Calculated properties

compound  system  theory  remark  integrated s spin density within the atom's PAW sphere [electrons]  np↑ − np↓ within the atomic PAW sphere [electrons]  atomic d spin population ρd within the PAW radius [electrons]
a-InGaZnO4 at a low density of 4.75 g/cm³  Ga atom (neighbours O at 1.82, 1.83 and 1.91 Å; nearest metal Zn at 2.96 Å; 1.91 Å from the defect) with the most spin in its sphere at an O vacancy (charge +1; the missing O was bonded to 1 In, 2 Ga and 1 Zn; nearest metals Ga at 1.9 Å, Ga at 2.1 Å, In at 2.3 Å, Zn at 2.5 Å and Ga at 2.9 Å)  LAK on r2SCAN geometries  a learned potential made the glass; this form is never the stable one in HSE06  0.122  0.099  0.002